Computed values

Within DFT (r2SCAN), TaTiNb5Pd in Immm is found to have an E_f of -0.04 eV per atom.
MnCa2N3 in #2 was studied in PET-OMat-S (machine-learned potential), where its E_f equals -0.92 eV per atom.
Within PET-OMat-S (machine-learned potential), Zn4PbS5 in #139 is found to have an E_f of -0.40 eV per atom.
Within DFT-PBEsol, Hf3NiCoSi4 in #8 is found to have an E_f of -0.83 eV per atom.
Within DFT-PBEsol, AlAu3Pd3Ni in #21 is found to have an E_f of -0.31 eV per atom.
ordered Cd0.75Zn0.25Te0.5Se0.5 in #6 (P1 configuration, 58% heteroatomic pairs) was studied in DFT (r2SCAN) (remark: doubtful: it includes the strain energy of another functional's geometry), where its E_f equals -0.65 eV per atom.
MoNi3 in Pmmn was studied in DFT (r2SCAN), where its E_f equals -0.05 eV per atom.
AgLiK2Br2Cl2 in #25 was studied in DFT-PBEsol, where its E_f equals -1.48 eV per atom.
Within DFT (r2SCAN), Pb4S2SeTe in I-42m (remark: doubtful) is found to have an E_f of -0.39 eV per atom.
Within MACE-MPA-0 (machine-learned potential), NiCo3Ge4 in #6 is found to have an E_f of -0.26 eV per atom.
Within DFT (r2SCAN), GaPt6Nb in #123 is found to have an E_f of -0.61 eV per atom.
Within hybrid DFT (HSE06), Ti3Sc3P2As3Sb in #8 is found to have an E_f of -1.21 eV per atom.
ordered BiSI0.5Cl0.5 in #156 was studied in PET-MAD-S 1.6+D3(BJ) (machine-learned potential), where its E_f equals -0.73 eV per atom.
SnMgSe2 in #129 was studied in MS2 (remark: doubtful: it includes the strain energy of another functional's geometry), where its E_f equals -0.82 eV per atom.
Within DFT (r2SCAN), Ti2TaSi2C5 in #156 is found to have an E_f of -0.17 eV per atom.
Ni3PtCo2 in #156 was studied in AM05 (remark: doubtful: it includes the strain energy of another functional's geometry), where its E_f equals 0.06 eV per atom.
Ir6WTa in #187 was studied in DFT (LDA) (remark: doubtful: it includes the strain energy of another functional's geometry), where its E_f equals -0.54 eV per atom.
Within revTPSS, Sr3HfTiO7 in I4mm (remark: doubtful: it includes the strain energy of another functional's geometry) is found to have an E_f of -3.20 eV per atom.
Within hybrid DFT (HSE06), ordered NaIn0.5Al0.5Se2 in #82 is found to have an E_f of -1.07 eV per atom.
Within vdW-DF-C09, AuPd in #227 (remark: doubtful: it includes the strain energy of another functional's geometry) is found to have an E_f of -0.04 eV per atom.
Within r2SCAN+D3(BJ), stannite SnCdCu2Te4 (remark: doubtful: it includes the strain energy of another functional's geometry) is found to have an E_f of -0.24 eV per atom.
NaCaSb in F-43m was studied in N12, where its E_f equals -0.56 eV per atom.
V12GeAs3 in Fm-3 was studied in vdW-DF3-opt2, where its E_f equals -0.43 eV per atom.
ScNi2Ga7 in I4/mmm was studied in DFT (r2SCAN), where its E_f equals -0.46 eV per atom.
Within PET-OMat-S+D3(BJ) (machine-learned potential), P2TeSeS in C2/m is found to have an E_f of 0.01 eV per atom.
Pb2Co in #12 was studied in optB86b-vdW (remark: doubtful: it includes the strain energy of another functional's geometry), where its E_f equals 0.29 eV per atom.
Within DFT (LDA), InCr in #129 (remark: not the ground state; doubtful) is found to have an E_f of 0.29 eV per atom.
CuHfF6 in R-3 was studied in TM (remark: doubtful: it includes the strain energy of another functional's geometry), where its E_f equals -2.94 eV per atom.
ordered Sn0.5Ge0.5Se0.5Te0.5 in #160 was studied in DFT-PBEsol, where its E_f equals -0.26 eV per atom.
Within DFT (r2SCAN), Re4Ti3Si in #47 is found to have an E_f of -0.41 eV per atom.
Within MACE-MPA-0 (machine-learned potential), Ir3CuAl4 in P2/m is found to have an E_f of -0.69 eV per atom.
Within DFT (r2SCAN), VCu3Se4 in #44 is found to have an E_f of -0.43 eV per atom.